Simulation summary

1. defect complex of an oxygen vacancy and an added nitrogen atom near the a-Al₂O₃/a-InGaZnO₄ heterointerface, 1.6 Å deep in a-InGaZnO₄, measured from interface 2: r2SCAN (remark: one site in one model; not checked against measurements) binding energy (positive if bound) relative to a free N atom (charge 0 before and after) 3.79 eV